Simulation summary

Formula, Space group, Functional, Formation energy [eV/atom]
PtPdBaGe2, I-4m2, r²SCAN, -0.7